DFT results

Crystal & Symmetry & Theory & Volume per atom [Å³ per atom] \\
\hline
LiMg₇V₁₅PO₃₂ & No. 1 & r2SCAN+U & 10.5 \\